At the rev-vdW-DF2//r2SCAN+rVV10 level, the ligand transfer F* + TiCl4 → Cl* + TiFCl3, which hands Cl to a top Hf atom (originally bonded to 5 F and 3 O; already with 1 Cl in place of as many F) on fluorinated monoclinic HfO2(-111), with 18.3 F per nm² (1.31 nm² cell) (remark: not checked against measurements; the starting surface has a lower form; the surface is metastable, as it has a lower form) shows an energy of the most strongly bound state found (relative to the separated reactants) of -0.75 eV.

At the r2SCAN on HSE06 geometries level, the Co(Hf) defect in HfSiO4 (I41/amd) (charge -1, spin 2, about C2v symmetry, nucleus: Si with 4 O at 1.61 to 1.62 Å, 2.79 Å from the atom with the most spin) shows a net spin on the atom (in its Voronoi cell) of 0.000 electrons.

At the r2SCAN meta-GGA level, an H atom (neighbours Ga at 1.58 Å (which has 4 O), Ga at 2.11 Å (4 O); nearest O at 2.34 and 2.39 Å) at interstitial H (charge -1; as H on metal; nearest metals Ga at 1.6 Å, Ga at 2.1 Å, In at 2.9 Å, Ga at 3.0 Å and Ga at 3.0 Å) in amorphous In-Ga oxide (In:Ga = 1:5) (remark: such values missed their lab check, which had only other elements; a learned potential made the glass; usually not the lowest form at this charge) shows a quadrupole coupling C_Q of ²H of 0.072 MHz and a field-gradient asymmetry η of 0.11.

According to ωB97M-V/C-PCM//B3LYP-D4, the Si(OH)3-Si(SiH3)(GeH3)2/H2O etch reaction (SiGe cluster model, Si-Si bond breaking, aqueous) (associative route in pure H₂O, 3 explicit waters in addition to the reactants) (remark: this method missed its lab check; in ωB97M-V/SMD it lies below a neighboring minimum, so is no barrier from that side) has a Gibbs energy of the third transition state relative to the separated reactants (H transfer, 25 °C) of 49.2 kJ/mol.

At the r2SCAN with a full core hole level, an O atom (neighbours Ga at 1.84 Å (which has 4 O), Ga at 1.89 Å (5 O), Zn at 2.02 Å (5 O)) in amorphous oxide of Ga and Zn in the atomic ratio 5:1 (non-defective cell, melt-quench realization 8, spectrum broadened by 1 eV, photon energies calibrated using the experimental ZnO peak) (remark: not checked against measurements; a learned potential made the glass) shows a peak cross-section of the O K-edge absorption (1st of 3 peaks) of 0.95 Mb, a peak cross-section of the O K-edge absorption (2nd of 3 peaks) of 1.19 Mb and a peak cross-section of the O K-edge absorption (3rd of 3 peaks) of 0.32 Mb.

According to r2SCAN-D4/SMD//B3LYP-D4, Si-H bond scission in Si(SiH3)2(OH)-H by OH⁻ and N(CH3)4⁺ in aqueous solution (model of silicon) (reactants plus 3 explicit H2O, preformed etchant complex conc. 1 M, associative mechanism) (remark: this method missed its lab check; in ωB97M-V/SMD it lies below a neighboring minimum, so is no barrier from that side) has a Gibbs energy of the third transition state relative to the separated reactants (H transfer, 25 °C) of 2.3 kJ/mol.

According to r2SCAN meta-GGA, off-center N_Si in Ru2Si (Pnma) (remark: not checked against measurements) has a formation energy relative to that of N's most stable site (extreme Ru-rich limit, where a native defect costs no energy) of 0.13 eV, a formation energy relative to that of N's most stable site (extreme Si-rich limit, where a native defect costs no energy) of 1.51 eV and a formation energy relative to that of N's most stable site (chemical potentials midway between their two extremes) of 0.82 eV.

According to HSE06 on r2SCAN geometries, an O atom (bonded to 3 In and 1 Zn at 2.09 to 2.24 Å) in amorphous 2:3:1 indium-gallium-zinc oxide (pristine, quenched model 7) (remark: such values missed their lab check; a learned potential made the glass) has a quadrupole coupling C_Q of ¹⁷O of -4.05 MHz.

According to RPBE on rescaled rev-vdW-DF2 geometries, sulfur diffusion from below toward the Cu(100) surface (areal density 1.7 S nm⁻², outward hop from the lowest-energy site between 2.15 and 4.3 Å deep to the lowest-energy on-surface site) (remark: not checked against measurements; the saddle leads to a state with a displaced host atom) has an overall barrier (without zero-point energy) of 0.08 eV.

At the HSE06 hybrid DFT level, interstitial Al in α-quartz GeO2 (P3121) (in the lowest form on its migration path) (remark: not checked against measurements) shows a lowest principal value of the elastic dipole (positive if it expands the crystal) (charge +1, Fermi level at the valence band top) of 3.0 eV, a middle principal value of the elastic dipole (positive if it expands the crystal) (charge +1, Fermi level at the valence band top) of 4.9 eV and a highest principal value of the elastic dipole (positive if it expands the crystal) (charge +1, Fermi level at the valence band top) of 8.3 eV.

According to r2SCAN on HSE06 geometries, Co on Si's site in zinc-blende SiGe (F-43m) (an ordered alloy, charge 0, spin 1/2, about C3v symmetry, nucleus: Si with 4 Ge at 2.39 to 2.40 Å, 7.84 Å from the atom with the most spin, mean of 3 alike) (remark: may be spin-contaminated; the isotropic part lacks core polarization) has an isotropic ²⁹Si hyperfine coupling a of -5.30 MHz and an axial ²⁹Si hyperfine coupling b (A∥ = a + 2b) of -0.57 MHz.

At the r2SCAN+rVV10//rev-vdW-DF2 level, Ni(CH2CHCH2)Cp adsorbed on Ni-terminated δ-Ni2Si(100) (axes b < a < c) precovered with 13.4 Si per nm² (supercell area of 1.05 nm²) (remark: the same calculation in rev-vdW-DF2 missed its lab check on clean surfaces) shows a formation energy (against Ni(CH2CHCH2)Cp(g)) of -2.60 eV.

According to LAK on r2SCAN geometries, AlAs (F-43m) with Ge on 3.12% of the As sites (6.8×10²⁰ cm⁻³) (periodic array of neutral dopants, at the undoped r2SCAN lattice, no spin-orbit coupling) (remark: not checked against measurements) has a shift of the valence band edge on doping (aligned at the host's cores) of 0.199 eV, a spectral weight kept by the valence band edge of 79 %, a share of the valence band edge on Ge of 16 %, a spin splitting of the valence band edge (minority minus majority) of 0.014 eV, a shift of the conduction band edge on doping (aligned at the host's cores) of 0.042 eV and a spectral weight kept by the conduction band edge of 99 %.

At the DFT (PBEsol) level, the band of the symmetric C-H stretch of CH3 bonded to N (2 modes per cell) at the reacting site after the step N-Hf(NH2)(NMe2)2* + NH3 → N-Hf(NH2)2(NMe2)* + HNMe2 (earlier: Hf(NMe2)4 binds at N-H and loses NMe2 as HNMe2, then NH3 replaces the grafted group's NMe2 with NH2, releasing HNMe2) on β-Si3N4(0001) with 6.0 NH2/nm² and 6.0 NH/nm² (1.5 nm² surface cell) (remark: such values missed their lab check in r2SCAN+rVV10; another conformer than in r2SCAN+rVV10; the product may have lower forms) shows a harmonic wavenumber (intensity-weighted mean) of 2842 cm-1.

According to PW6B95-D3(BJ)//ωB97X-D3(BJ), the protolysis WO2Cl2 + CH3C(O)OH → WO2(CH3C(O)O)Cl + HCl (gas phase) (remark: the same calculation in ωB97M-V missed its lab check on activation energies; a lower saddle may exist) has an activation enthalpy at 298 K (from separated reactants, singlet path) of 24.2 kJ/mol.

At the HSE06 hybrid DFT level, an O vacancy with 2 N in place of 2 O beside it near the interface of amorphous SiO2 on amorphous InGaZnO4 (3.3 Å into the amorphous InGaZnO4 from interface 1) (remark: one site in one model) shows a net spin moment (charge state +6) of 0.00 μB.

At the harmonic transition-state theory on r2SCAN+rVV10//rev-vdW-DF2 level, the reaction IrCl(CO)3* → IrCl(CO)2* + CO* on Si-terminated IrSi(011) (axes b < a < c) precovered with 19.1 Ir per nm² (1.57 nm² cell) (remark: the same calculation in rev-vdW-DF2 missed its lab check on clean surfaces' barriers; may be too fast, as any rise to the separated fragments isn't counted) shows a log10 of the reaction probability per collision from the gas (300 °C) of 0.0.

According to r2SCAN with HSE06 band edges, the Ca(Pb) defect in tetragonal perovskite PbTiO3 (best-case growth conditions for incorporation, μ_Ca = -4.49 eV and μ_Pb = 0 eV with the elemental standard states as zero) (remark: not checked against measurements) has a formation energy with Fermi level at valence band top (charge 0) of 0.20 eV and a formation energy with Fermi level in mid gap of 0.20 eV.

According to r2SCAN meta-GGA, polar orthorhombic (Pca21) HfO2 with Sr on 3.12% of the cation sites and Mo on 3.12% of the cation sites (zero stress, one Hf30SrMoO64 special quasirandom structure (SQS)) (remark: not checked against measurements) has a mean optical permittivity of 4.81.

According to harmonic transition-state theory on rev-vdW-DF2, the reaction Ru(cymene)(chd)* → Ru(cymene)* + chd* on Ru(10-15) precovered with 0.6 cymene per nm² (1.69 nm² cell, chd: 1,3-cyclohexadiene, cymene: p-cymene) (remark: this method missed its lab check on clean surfaces' barriers; the barrier may be far too high, as the path may not begin at the reactant's lowest pose; the layer rearranges into a higher form than its reference, and a lower one may exist; close to its periodic image, so may depend on the cell's size; the search may have missed a lower arrangement of the layer; may be too fast, as any rise to the separated fragments isn't counted) has a log10 of the reaction probability per collision from the gas (300 °C, if the layer doesn't block it) of 0.0.

According to PBE0-D3(BJ)//ωB97X-D3(BJ), the prereaction complex for the ligand exchange AlH(C2H5)2(g) + BH3(g) → AlH2(C2H5)(g) + BH2CH2CH3(g) (multiplicity = 1) (remark: not checked against measurements) has an enthalpy at 298 K relative to the separated reactants of -191.0 kJ/mol.

At the DFT (PBEsol) level, the Re(C) defect in β-SiC (q = +1, 2 unpaired spins, Re relaxed off-site) (remark: from a small supercell, whose images affect the defect strongly) shows an on-site force constant of Re (softest direction) of 14.0 eV/Å², an on-site force constant of Re (intermediate direction) of 34.6 eV/Å² and an on-site force constant of Re (stiffest direction) of 34.6 eV/Å².

According to rev-vdW-DF2, an ordered monolayer of C6H6O (R-OH → RO* + H*, R = phenyl, H* on a surface anion) on bare rutile TiO2(110) (5.23 molecules per nm², 2 per cell) (remark: sensitive to the slab's thickness; not every molecule is bonded to the surface; protons moved, so the layer isn't quite the equation's product) has a mean number of bonds to the surface of 0.5 per molecule and a bond length from the molecule's O to the surface's Ti of 1.80 Å.

At the r2SCAN meta-GGA level, Pd on V's site in VN (P-6m2) shows a Bader charge of Pd of 0.30 e, a magnetic moment of Pd of 0 μB, a relaxation volume of 4.7 Å³, a shortest Pd-N distance of 2.20 Å and a shortest Pd-V distance of 2.61 Å.

At the HSE06-D3(BJ)//r2SCAN+rVV10 with a ωB97M-V cluster correction level, the etch step (*CH2)(*O)2SiF + H(g) → (*CH2)(*O)SiHF + *O• (H• breaking the Si-O back bond, from the Si side; CH2 in place of one of the site's O neighbours) on hydroxylated α-cristobalite SiO2(101) (4.9 OH/nm², single silanols) (cell area 1.63 nm²) (remark: r2SCAN+rVV10 missed its lab check on barriers; a lower path may exist; semilocal DFT tends to lower or remove radicals' barriers; the saddle may be that of another motion) shows an activation barrier (from the adsorbed state) of 2.14 eV, a transition-state energy (relative to the separated reactants) of 2.13 eV, a reverse barrier of 0.04 eV and an overall barrier (largest rise from any state to a later one) of 2.14 eV.

At the ωB97M-V//ωB97X-D3(BJ) level, the gas-phase ligand exchange Ni(CH2CHCH2)Cp + Al(C2H5)3 → Ni(C2H5)Cp + Al(CH2CHCH2)(C2H5)2 (remark: spin-contaminated) shows a Eckart tunneling factor at the highest transition state (100 °C) of 1, a Eckart tunneling factor at the highest transition state (200 °C) of 1, a Eckart tunneling factor at the highest transition state (300 °C) of 1 and a Eckart tunneling factor at the highest transition state (400 °C) of 1.

At the LAK + Landauer transport level, the Ru impurity in a Σ5(001) twist boundary of FCC Rh (substituted for Rh, areal solute concentration 1.38 atoms/nm²) (remark: the same calculation in r2SCAN missed its lab check on pure metals' clean boundaries; may not be converged) shows a specific resistance added to the clean boundary's of 0.014 fΩ m², a specific resistance of 0.389 fΩ m², a mean electron reflection probability of 48.3 % and a Landauer conductance per area of 1.241 ×10¹⁵ S/m².

At the HSE06 hybrid DFT level, Sb(Si)–Se(Si) in Si (lowest-energy configuration for each charge state) (remark: a charge isn't stable at this strain) shows a change in formation energy at +2% biaxial strain in the (001) plane in the most favourable orientation (charge 0) of -305 meV.

At the HSE06 on r2SCAN geometries level, GaSb (F-43m) (uniaxial strain εzz, z ⊥ (100), εxx = εyy = εxy = 0) (remark: on a coarse k-mesh that may miss the band edges) shows a band gap (at r2SCAN's highest stress) of 0.00 eV.

According to B3LYP-D4/C-PCM with no outer waters, aqueous [Pb(C6H4O2)2]²⁻ (distorted seesaw, singlet, ligand bound by 4 phenolic O; ligand, in any protonation state: catecholate) has a zero-point energy of 446.7 kJ/mol and a coordination number of Pb of 4.

According to HSE06 ΔSCF on r2SCAN+rVV10 geometries, a surface S atom (bonded to H and Zn, and to O of the adsorbate; donating an H bond to S; 0.2 Å below the adsorbate-free surface's top heavy atom) beside reacted atomic O (turned into OH (with H from the slab, on S)) on zinc-blende ZnS(110), with one H2S for each top Zn, a third of them split into SH and H (coverage 0.82 per nm²) (remark: its lab check passed, but had no case like this; the surface is metastable, as it has a lower form; other products may be lower; less sure, as electrons probably drifted into a level that the hole pulls down) has a core-level S 2p3/2 binding energy (from the vacuum level of the adsorbate-free surface, calibrated to one measured line) of 169.65 eV and a core-level S 2p3/2 binding-energy shift (relative to the substrate's own line) of 3.29 eV.

According to binary-encounter-Bethe (BEB) theory on G0W0 levels//ωB97X-D3(BJ), gaseous AlMe2(NH2) (name: amidodimethylaluminium) (remark: not checked against measurements) has an electron-impact ionization rate coefficient (Maxwellian electrons, kT = 2 eV) of 3.3e-16 m³/s, an electron-impact ionization rate coefficient (Maxwellian electrons, kT = 3 eV) of 2.7e-15 m³/s, an electron-impact ionization rate coefficient (Maxwellian electrons, kT = 5 eV) of 1.8e-14 m³/s and an electron-impact ionization rate coefficient (Maxwellian electrons, kT = 10 eV) of 9.1e-14 m³/s.